HSE06 on r²SCAN geometries gives an O atom (bonded to 3 Ga; 3.61 Å from the defect) at interstitial H (charge -1; as H on metal; nearest metals Ga at 1.5 Å, Ga at 3.3 Å, Zn at 3.3 Å, Ga at 3.3 Å and Ga at 3.4 Å) in amorphous Ga-Zn-O with Ga:Zn = 2:1 (remark: such values missed their lab check; a learned potential made the glass; usually not the lowest form at this charge; includes a lasting rearrangement of the glass) a quadrupole coupling C_Q of ¹⁷O of 6.28 MHz.

r2SCAN meta-GGA gives an O atom (bonded to 1 In and 2 Ga; 3.21 Å from the defect) at an O vacancy holding one H (charge -1; as H on metal; the missing O was bonded to 1 In and 2 Ga; nearest metals Ga at 1.6 Å, In at 1.7 Å, Ga at 2.1 Å, Ga at 3.2 Å and Ga at 3.8 Å) in amorphous In-Ga oxide (In:Ga = 1:2) (remark: such values missed their lab check; a learned potential made the glass; metals trap two of the electrons, and in HSE06 such forms are almost never as stable as charge +1) a quadrupole coupling C_Q of ¹⁷O of 4.61 MHz and a field-gradient asymmetry η of 0.52.

r2SCAN meta-GGA predicts that an O atom (bonded to 3 Ga at 1.85 to 1.89 Å) (the lower in coupling of 2 such) in amorphous In-Ga oxide (In:Ga = 1:5) (defect-free, quenched sample 4) (remark: such values missed their lab check; a learned potential made the glass) has a quadrupole coupling C_Q of ¹⁷O of 5.31 MHz and a field-gradient asymmetry η of 0.15.

r2SCAN meta-GGA predicts that an O atom (bonded to 2 In and 1 Zn; 3.57 Å from the defect) at an O vacancy holding one H (charge +1; as H on metal; the missing O was bonded to 2 In and 2 Zn; nearest metals Zn at 1.9 Å, In at 2.1 Å, In at 2.2 Å, Zn at 2.3 Å and Zn at 3.0 Å) in amorphous In-Zn-O with In:Zn = 1:1 (remark: such values missed their lab check; a learned potential made the glass) has a quadrupole coupling C_Q of ¹⁷O of 4.81 MHz and a field-gradient asymmetry η of 0.56.

r2SCAN meta-GGA predicts that an O atom (bonded to 1 In, 1 Ga and 1 Zn at 1.83 to 2.06 Å) in amorphous In-Ga-Zn oxide (In:Ga:Zn = 1:4:1) (defect-free, quenched sample 7) (remark: such values missed their lab check; a learned potential made the glass) has a quadrupole coupling C_Q of ¹⁷O of 4.98 MHz and a field-gradient asymmetry η of 0.71.

HSE06 on r²SCAN geometries predicts that an O atom (bonded to 3 Ga at 1.85 to 1.87 Å) in amorphous Ga-Zn-O with Ga:Zn = 5:1 (quenched structure 6, no defects) (remark: such values missed their lab check; a learned potential made the glass) has a quadrupole coupling C_Q of ¹⁷O of 4.85 MHz.

HSE06 on r²SCAN geometries predicts that an O atom (bonded to 2 In and 2 Zn at 1.97 to 2.22 Å) in non-crystalline In–Ga–Zn oxide with [In]:[Ga]:[Zn] = 2:1:3 (quenched structure 4, no defects) (remark: such values missed their lab check; a learned potential made the glass) has a quadrupole coupling C_Q of ¹⁷O of -2.23 MHz.

HSE06 on r²SCAN geometries gives an O atom (bonded to 4 In; 3.58 Å from the defect) at interstitial H (charge +1; as a hydroxyl; nearest metals In at 2.6 Å, In at 2.7 Å, In at 2.8 Å, In at 2.9 Å and In at 3.0 Å) in amorphous In-Zn-O with In:Zn = 5:1 (remark: such values missed their lab check; a learned potential made the glass) a quadrupole coupling C_Q of ¹⁷O of 1.91 MHz.

HSE06 on r²SCAN geometries gives an O atom (bonded to 2 In and 1 Zn; to 2 In and 2 Zn without the defect; 2.79 Å from the defect) at an O vacancy holding one H (charge -1; as H on metal; the missing O was bonded to 2 In and 2 Zn; nearest metals In at 1.7 Å, In at 2.0 Å, Zn at 2.3 Å, Zn at 2.9 Å and Ga at 3.6 Å) in non-crystalline In–Ga–Zn oxide with [In]:[Ga]:[Zn] = 5:1:3 (remark: such values missed their lab check; a learned potential made the glass; it may ionize in a larger cell; metals trap two of the electrons, and in HSE06 such forms are almost never as stable as charge +1) a quadrupole coupling C_Q of ¹⁷O of 4.91 MHz.

r2SCAN meta-GGA predicts that an O atom (bonded to 1 In and 4 Zn; 3.98 Å from the defect) at interstitial H (charge -1; as a hydroxyl; nearest metals Zn at 2.2 Å, Zn at 2.5 Å, Zn at 2.6 Å, In at 2.8 Å and In at 2.9 Å) in amorphous In-Zn-O with In:Zn = 1:2 (remark: such values missed their lab check; a learned potential made the glass; it may ionize in a larger cell; metals trap two of the electrons, and in HSE06 such forms are almost never as stable as charge +1) has a quadrupole coupling C_Q of ¹⁷O of 1.28 MHz and a field-gradient asymmetry η of 0.67.

LAK on r²SCAN geometries gives an O atom (bonded to 3 In and 1 Ga; 3.51 Å from the defect) at an O vacancy holding two H (charge +2; as one H on metal and a hydroxyl; the missing O was bonded to 3 Ga; nearest metals Ga at 1.9 Å, Ga at 2.0 Å, Ga at 2.4 Å, In at 3.3 Å and Ga at 3.3 Å) in amorphous In-Ga-O with In:Ga = 1:1 (remark: such values missed their lab check; a learned potential made the glass; the sign means little, as η is near 1) a quadrupole coupling C_Q of ¹⁷O of -1.43 MHz.

HSE06 on r²SCAN geometries predicts that an O atom (bonded to 1 In and 3 Zn; 3.09 Å from the defect) at an O vacancy with one H 4.1 Å away (charge -1; as H on metal; the missing O was bonded to 1 In and 3 Zn; the metals nearest to the vacant site are In at 1.4 Å, Zn at 1.8 Å, Zn at 2.1 Å, Zn at 2.7 Å and Zn at 3.3 Å) in amorphous In-Zn-O with In:Zn = 1:3 (remark: such values missed their lab check; a learned potential made the glass; it may ionize in a larger cell; metals trap two of the electrons, and in HSE06 such forms are almost never as stable as charge +1) has a quadrupole coupling C_Q of ¹⁷O of -2.81 MHz.